An aluminum dopant on a tin site in Pb3SnZr5 (P6_3/mcm) (sublattice concentration 1/4) was studied in DFT (PBEsol), where its density of states within about 0.4 eV of the Fermi level equals 0.623 states/eV per atom.
A hafnium dopant on a niobium site (next to 3 C and 3 N) in CMoN2Nb2 (P3m1) (sublattice concentration 1/8) was studied in r2SCAN+rVV10+SOC, where its density of states within about 0.4 eV of the Fermi level equals 0.244 states/eV per atom.
The neutral lanthanum vacancy (6-fold site) in CuLa3N3 (P4/mmm) (28-atom simulation cell) was studied in r2SCAN+SOC, where its density of states within about 0.4 eV of the Fermi level equals 0.159 states/eV per atom.
A neutral Ga vacancy (site 1 of 3) in InGa3N2As2 (Pm) (32-atom cell) was studied in r2SCAN+SOC, where its density of states within about 0.4 eV of the Fermi level equals 0.126 states/eV per atom.